crystal & symmetry & case & functional & remark & result \\
\hline
monoclinic Mg-Y-Ga compound Mg$_2$YGa$_4$ & C2/c & (001) face, 8.6 Å thin film & DFT-PBEsol & - & mean distance to the nearest neighbour 2.626 Å; distance between the film's outermost nuclei 7.600 Å; shortest distance between two atoms 2.438 Å \\
monoclinic Ag-Zn compound Ag$_4$Zn & C2/m & (001) face, 9.0 Å thin film & DFT-r2SCAN & - & mean distance to the nearest neighbour 2.755 Å; distance between the film's outermost nuclei 7.799 Å; shortest distance between two atoms 2.718 Å \\
tetragonal Y$_2$VAsO$_8$ & I$\bar{4}$m2 & (100) face, 7.1 Å thin film & DFT-HSE06 & - & mean distance to the nearest neighbour 1.785 Å; distance between the film's outermost nuclei 6.128 Å; shortest distance between two atoms 1.642 Å \\
hexagonal Ti-Cu compound TiCu$_2$ & P6$_3$/mmc & (10$\bar{1}$0) face, 8.3 Å thin film & DFT-r2SCAN & - & mean distance to the nearest neighbour 2.500 Å; distance between the film's outermost nuclei 7.050 Å; shortest distance between two atoms 2.342 Å \\
Pb5S4Te & Immm & (001) surface, 10.6 Å film & DFT-r2SCAN & - & mean distance to the nearest neighbour 2.857 Å; distance between the film's outermost nuclei 8.660 Å; shortest distance between two atoms 2.799 Å \\
monoclinic lithium ruthenium oxide LiRuO$_3$ & P2$_1$/m & (001) face, 21.3 Å thin film & DFT-r2SCAN & - & mean distance to the nearest neighbour 1.871 Å; distance between the film's outermost nuclei 20.73 Å; shortest distance between two atoms 1.783 Å \\
tetragonal calcium gold germanide Ca$_5$Au$_4$Ge & P4/mmm & (110) face, 7.5 Å thin film & DFT-r2SCAN & - & mean distance to the nearest neighbour 3.039 Å; distance between the film's outermost nuclei 5.137 Å; shortest distance between two atoms 2.946 Å \\
Fe2USi2 & I4/mmm & (100) slab, slab thickness = 3.9 Å & DFT-PBEsol & doubtful & mean distance to the nearest neighbour 2.142 Å; shortest distance between two atoms 2.060 Å \\
cubic Nb-Rh compound NbRh$_3$ & Pm$\bar{3}$m & (111) face, 8.9 Å thin film & DFT-r2SCAN & - & mean distance to the nearest neighbour 2.600 Å; distance between the film's outermost nuclei 6.616 Å; shortest distance between two atoms 2.582 Å \\
MgV2O2F8 & C2/m & sheet, 1 layer & r2SCAN+D3(BJ) & - & mean distance to the nearest neighbour 1.753 Å; height between the outermost atoms 6.047 Å; lattice constant a 6.403 Å; lattice constant b 8.448 Å \\
tetragonal Nb-Rh-Pt compound Nb$_4$RhPt$_3$ & P4/mmm & (110) face, 3.9 Å thin film & DFT-r2SCAN & - & mean distance to the nearest neighbour 2.660 Å; distance between the film's outermost nuclei 1.856 Å; shortest distance between two atoms 2.642 Å \\
Mn4FePtNi4 & P4/m & (110) surface, 18.8 Å film & DFT-PBEsol & - & mean distance to the nearest neighbour 2.456 Å; distance between the film's outermost nuclei 17.98 Å; shortest distance between two atoms 2.334 Å \\